{"formula": "CuGeON", "sg": "Pmc21", "case": "at 600 K", "xc": "DFT-r2SCAN", "median phonon MFP for thermal transport [nm]": 34, "median vg of heat-carrying phonons [km/s]": 2.9, "median τ of heat-carrying phonons [ps]": 10}
{"formula": "YH2Br", "sg": "P-3m1", "case": "at a temperature of 600 K", "xc": "r2SCAN+rVV10", "median phonon MFP for thermal transport [nm]": 12, "median vg of heat-carrying phonons [km/s]": 2.4, "median τ of heat-carrying phonons [ps]": 4.7}
{"formula": "AlCa2SbO6", "sg": "P2_1/c", "case": "at a temperature of 600 K", "xc": "DFT-r2SCAN", "median phonon MFP for thermal transport [nm]": 20, "median vg of heat-carrying phonons [km/s]": 4.2, "median τ of heat-carrying phonons [ps]": 3.9}
{"formula": "Y2CSe", "sg": "R-3m", "case": "at a temperature of 300 K", "xc": "DFT-r2SCAN", "median phonon MFP for thermal transport [nm]": 23, "median vg of heat-carrying phonons [km/s]": 2.8, "median τ of heat-carrying phonons [ps]": 9.1}